TaNi9Sb2 (P4/mmm); r2SCAN; theoretical electronic band gap Eg with SOC included: 0.00 eV
Li2O2 (P-6m2, no. 187); r2SCAN; E_above_hull: 31 meV atom⁻¹; cohesion energy: 3.71 eV atom⁻¹; crystal density: 2.33 g/cm3; vs experiment: Li2O2 (P63/mmc): density 2.31 g/cm³